First-principles data

HfTiN (space group Imma) was studied in r²SCAN, where its rigidity modulus equals 113 GPa and its elastic modulus (E) equals 284 GPa. Within r²SCAN+rVV10, As₃Cd₂PSi₂ (space group C2) is found to have a rigidity modulus of 36 GPa and an elastic modulus (E) of 93 GPa. LiNaO₂Zn (space group C2/m) was studied in r²SCAN, where its rigidity modulus equals 34 GPa and its elastic modulus (E) equals 85 GPa. half-Heusler LiMgSb was studied in r²SCAN, where its rigidity modulus equals 29 GPa and its elastic modulus (E) equals 71 GPa. Within r²SCAN, normal spinel magnesium orthotitanate is found to have a rigidity modulus of 89 GPa and an elastic modulus (E) of 226 GPa. Within r²SCAN+rVV10, BaGdNbO₆Sr (space group P2₁) is found to have a rigidity modulus of 69 GPa and an elastic modulus (E) of 179 GPa. Ge₃Ni₁₂V (space group P4/mmm) was studied in r²SCAN, where its rigidity modulus equals 102 GPa and its elastic modulus (E) equals 265 GPa. Within r²SCAN, B₄CeNi (space group I4/mmm) is found to have a rigidity modulus of 156 GPa and an elastic modulus (E) of 370 GPa. Within r²SCAN, Al₃₅As₃₆Ge (space group P3̄m1) is found to have a rigidity modulus of 43 GPa and an elastic modulus (E) of 111 GPa. AuCu₁₅N₃₂P₁₆ (space group I4̄) was studied in r²SCAN, where its rigidity modulus equals 104 GPa and its elastic modulus (E) equals 268 GPa. KO₁₂Th₂V₃ (space group C2/c) was studied in r²SCAN+U, where its rigidity modulus equals 35 GPa and its elastic modulus (E) equals 90 GPa. Within r²SCAN, F₆MgPd (space group R3̄) is found to have a rigidity modulus of 33 GPa and an elastic modulus (E) of 77 GPa.